Simulation summary

With DFT-r2SCAN, we obtain for hexagonal Ti₆RhSe₂ (P6̄2m) an absorptive part of the interband relative permittivity at 0.5 eV of 64, an absorptive part of the interband relative permittivity at 0.75 eV of 60, an absorptive part of the interband relative permittivity at 1 eV of 39, an absorptive part of the interband relative permittivity at 1.25 eV of 43, an absorptive part of the interband relative permittivity at 1.5 eV of 35 and an absorptive part of the interband relative permittivity at 2 eV of 26. Calculations on hexagonal Zr₅BSb₃ (P6₃/mcm) with DFT-r2SCAN yield an absorptive part of the interband relative permittivity at 0.5 eV of 73, an absorptive part of the interband relative permittivity at 0.75 eV of 49, an absorptive part of the interband relative permittivity at 1 eV of 41, an absorptive part of the interband relative permittivity at 1.25 eV of 27, an absorptive part of the interband relative permittivity at 1.5 eV of 23 and an absorptive part of the interband relative permittivity at 2 eV of 20. Calculations on cubic BaPtSi (P2₁3) with DFT-r2SCAN yield an absorptive part of the interband relative permittivity at 0.5 eV of 18, an absorptive part of the interband relative permittivity at 0.75 eV of 16, an absorptive part of the interband relative permittivity at 1 eV of 18, an absorptive part of the interband relative permittivity at 1.25 eV of 20, an absorptive part of the interband relative permittivity at 1.5 eV of 19 and an absorptive part of the interband relative permittivity at 2 eV of 14. Calculations on orthorhombic Ba₄RhO (Cmcm) with DFT-r2SCAN yield an absorptive part of the interband relative permittivity at 3 eV of 5.3 and an absorptive part of the interband relative permittivity at 5 eV of 3.1.